Calculated properties

Formula	Space group	System	Theory	Remark	Result	expt.
zinc-blende tin carbide	-	(1 1 0) facet, 5.3 Å layer with hydrogen surface passivation	r2SCAN	-	E_vac − E_VBM 4.83 eV	-
GaInN2	R-3m	(10-10) surface, 4.5 Å film	PBE	-	WF 4.95 eV	-
trigonal In2Ga5AlSe8	No. 156	mercury dopant on a gallium site (site 5 of 5), 1-in-20 replacement	LDA	-	computed largest energy gap near the Fermi level 0.223 eV; computed E_gap (HOMO-LUMO) 0.000 eV	-
B2 AlNi	Pm-3m	(110) surface, 10.2 Å film	LDA	-	computed band gap 0.00 eV	bulk AlNi (CsCl structure, Pm-3m): band gap 0 eV (metallic, no gap)
tetragonal KNaMg2F6	No. 123	-	HSE06	-	computed largest energy gap near the Fermi level 8.895 eV; computed E_gap (HOMO-LUMO) 8.895 eV	-
2H-tin(IV) sulfide	-	-	r2SCAN+D3(BJ)	-	lattice constant a 3.659 Å; lattice constant c 5.954 Å; calculated density 4.397 g/cc; average nearest-neighbour interatomic distance 2.569 Å; mean interatomic distance between sulfur and its 3 nearest neighbouring atoms 2.569 Å	a = 3.65, c = 5.89 Å (CdI2 type), density 4.5 g/cm³ (288 to 298 K)
Ca4InAuN2	Amm2	-	PET-OMAD-S (machine-learned potential)	-	mean atomic volume 20.3 Å^3/atom	-
SrCaPBr	P4/mmm	(110) surface, 6.1 Å film	PBE	-	E_vac − E_VBM 3.60 eV	-
Ir3Ge7-type molybdenum antimonide	-	phosphorus dopant on an antimony site (7-fold site), 1-in-28 replacement	LDA	doubtful	electronic DOS in a window of about ±0.4 eV centered on the Fermi energy 0.689 states/eV per atom	-
Ca2TiGeN4	I-4	-	vdW-DF-C09	-	computed band gap 2.67 eV	-
monoclinic Mg2CdZn3O6	No. 6	-	PBE	-	mean interatomic distance between magnesium and its 6 nearest neighbouring atoms 2.144 Å; mean interatomic distance between cadmium and its 6 nearest neighbouring atoms 2.313 Å	-
orthorhombic BaSrHf2O6	No. 65	-	PBEsol+U	-	computed band gap 3.57 eV	-
tetragonal Hg2TeSe	No. 115	neutral interstitial hydrogen, 32-atom supercell, elemental reference states	r2SCAN	-	E_f 0.80 eV	-
orthorhombic Mg2Cu2SnSb	No. 31	(1 0 0) facet, thickness t = 4.3 Å	r2SCAN	-	electronic DOS in a window of about ±0.2 eV centered on the Fermi energy 0.346 states/eV per atom	-
rhombohedral Al4PAs2Sb	No. 160	(11-20) facet, thickness t = 10.2 Å	PBEsol	-	computed E_g^dir 0.770 eV	-
4H-zinc sulphide	-	(11-20) facet, thickness t = 9.6 Å	HSE06@PBE	-	E_vac − E_VBM 6.97 eV	ZnS (phase not stated): ionisation energy 7.5 eV (photothreshold)
WGeSi	Cm	(010) surface, 9.2 Å film	PBEsol	-	electronic DOS in a window of about ±0.2 eV centered on the Fermi energy 0.572 states/eV per atom	-
tetragonal La2Sb	No. 139	(1 0 0) facet, thickness t = 7.0 Å	revPBE	doubtful: it includes the strain energy of another functional's geometry	surface energy σ 0.78 J/m²	-
rhombohedral CdCoTe2	No. 160	(11-20) facet, thickness t = 6.4 Å	PBEsol	not the ground state	electronic DOS in a window of about ±0.2 eV centered on the Fermi energy 1.011 states/eV per atom; highest spin moment of any atom 1.970 μ_B	-
theta-aluminum oxide	-	(0 0 1) facet, thickness t = 16.5 Å	PBE	-	electron affinity 3.72 eV	Al2O3 (amorphous): electron affinity 3 eV
orthorhombic Ti3CN2	No. 71	(0 0 1) facet, thickness t = 13.5 Å	r2SCAN	doubtful: it includes the strain energy of another functional's geometry	surface energy σ 2.85 J/m²	-
trigonal WSSe	No. 164	two-dimensional structure, 4-layer slab	MACE-MPA-0+D3(BJ) (machine-learned potential)	-	cleaving energy 0.48 J/m²	-
rhombohedral MgCdS2	No. 166	(11-20) facet, thickness t = 15.2 Å	HSE06@PBE	-	computed E_g^dir 1.838 eV	-
rhombohedral Zn2PI	No. 160	(11-20) facet, thickness t = 6.0 Å	PBE	-	E_vac − E_VBM 5.59 eV	-